Simulation summary

Formula & Symmetry & Case & Functional & Remark & Result \\
\hline
Ti$_{2}$Ba$_{3}$O$_{7}$ & I4/mmm, No. 139 & - & r²SCANh & without LO-TO splitting & ω$_{max}$(Γ) 620 cm⁻¹ \\
Ru$_{2}$V$_{2}$Ge & I4/mmm, No. 139 & - & DFT-r2SCAN & - & net spin moment 0.0 μB per atom \\
ZnLuKTe$_{3}$ & Cmcm, No. 63 & - & r²SCAN+rVV10 & - & r2SCAN phonon thermal conductivity in the a direction at 300 K from Boltzmann transport theory 2.36 W/m-K; lattice contribution to the thermal conductivity along b at 300 K (Boltzmann transport, r2SCAN meta-GGA) 0.45 W/m-K; phonon thermal conductivity along the c axis at 300 K from r2SCAN Boltzmann transport calculations 1.41 W/m-K; mean free path above which phonons carry half of the heat at 300 K (Boltzmann transport, r²SCAN) 17.1 nm; direction-averaged phonon thermal conductivity of the isotopically pure crystal at 300 K from the Boltzmann transport equation with r2SCAN 1.42 W/m-K; relative weight of four-phonon processes in the scattering of heat-conducting phonons at 300 K (r2SCAN Boltzmann transport) 11.3 % \\
GaLa$_{3}$O$_{6}$ & Cmc2$_{1}$, No. 36 & - & r²SCANh & without LO-TO splitting & ω$_{max}$(Γ) 653 cm⁻¹ \\
SbAsS$_{3}$ & Pnma, No. 62 & - & a photodiode's simulation (drift-diffusion, with HSE06's gap and AMSET on r²SCAN's bands) & - & PD bandwidth 2.01 GHz; bandwidth-efficiency product 2.01 GHz; J$_{sat}$ 417.5 A/cm²; quantum efficiency η at λ = 670 nm 100 % \\
InCdSbTe & Pca2$_{1}$, No. 29 & - & r²SCAN+rVV10 & - & cell volume per atom 35 Å³/atom \\
CoCaIO$_{6}$ & P312, No. 149 & - & DFT-r2SCAN & - & shear modulus of elasticity 63 GPa; Young's modulus E 161 GPa \\
AgZn3GaS5 & P1 & - & DFT-HSE06 & - & a-axis lattice thermal conductivity at 300 K (BTE, HSE06) 5.99 W/m-K; lattice thermal conductivity along the b axis at 300 K from the Boltzmann transport equation with HSE06 4.60 W/m-K; c-axis lattice thermal conductivity at 300 K from the Boltzmann transport equation with HSE06 4.86 W/m-K; phonon MFP at 50% of cumulative κ$_{L}$ at 300 K from the HSE06 Boltzmann transport equation 225.3 nm; Tr(κ$_{L}$)/3 of the isotope-pure crystal at 300 K from the phonon Boltzmann equation with HSE06 5.20 W/m-K; τ$_{4ph}$⁻¹/τ$_{tot}$⁻¹ for heat-carrying phonons at T = 300 K (HSE06, Boltzmann equation) 16.4 % \\
AlZr$_{3}$C & P4/mbm, No. 127 & - & DFT-r2SCAN & - & enthalpy of formation -0.6 eV/atom \\
ordered Mg$_{0.5}$Cd$_{0.5}$O & R$\bar{3}$m, No. 166 & - & derived from AMSET without the carriers' screening of phonons (r²SCAN's bands fitted to HSE06's, with spin-orbit coupling), and from the phonons' Boltzmann equation (r²SCAN) & - & peak n-type ZT at 900 K with the lattice thermal conductivity scaled from 300 K 0.076 \\
NiZnMg$_{30}$O$_{32}$ & P4/mmm, No. 123 & temperature: 300, mass of: Zn, mass: 118.7 & Boltzmann equation in r²SCAN+U, with Zn's mass set to 118.7 & - & mean relative phonon linewidth at 300 K (BTE, r2SCAN+U, one element's mass changed) 0.81 %; τ$_{4ph}$⁻¹/τ$_{tot}$⁻¹ of heat-carrying modes (300 K, BTE, r²SCAN+U, modified mass for one element) 4.7 %; phonon mean free path at 50% cumulative lattice thermal conductivity at 300 K (BTE, r2SCAN+U, one element's mass changed) 557.5 nm \\
Hf$_{2}$SbO$_{2}$ & I4/mmm, No. 139 & - & phonons alone in PBEsol, at 300 K & - & electron mean free path λ (300 K) 9.7 nm \\